First-principles data

## hydroxylated anatase TiO2(001) at a terminal OH coverage of 4.7 nm⁻², surface Ti atom (bonded to 6 O; 1.5 Å below the adsorbate-free surface's top heavy atom) beside the adsorbed product of the step O-H* + Ti(OMe)4 → O-Ti(OMe)3* + MeOH, coverage 0.78 per nm²
r2SCAN on r2SCAN+rVV10 geometries results
remark: the real surface's full reconstruction is left out; the product may have lower forms; less sure, as electrons probably drifted into a level that the hole pulls down
Bader charge on core-ionised Ti, counting the hole's positive charge: 2.12 e